DFT results

LDA run on calcium selenate (P6₂22) finished: calculated electronic band gap = 2.9 eV
EAM (force field) run on PdAuTa₆ (Pm-3) finished: volume = 19 Å³ per atom
MACE-MPA-0 (machine-learned potential) run on Ti₃YLa₂O₉ (P-3m1) finished: enthalpy of formation = -3.3 eV atom⁻¹
SevenNet-l3i5 (machine-learned potential) run on Cd₂SnMgO₄ (C2/m), at a pressure of 12 GPa finished: volume = 12 Å³ per atom